* amorphous InGaZnO4 of low density (5.24 g/cm³), Ga atom (bonded to 4 O; 3.99 Å from the defect) at an O vacancy (charge 0; the missing O was bonded to 2 Ga and 1 Zn; nearest metals Zn at 1.4 Å, Ga at 1.7 Å, Ga at 2.8 Å, Ga at 3.6 Å and In at 3.7 Å): r²SCAN (remark: such values missed their lab check; a learned potential made the glass) quadrupole coupling C_Q of ⁷¹Ga -12.1 MHz, field-gradient asymmetry η 0.85